Calculated properties

RPBE run on monoclinic Ti2GeSi3 [P2/c, No. 13] finished: mean density of states in a window of roughly ±0.4 eV centred on EF = 0.361 states/eV per atom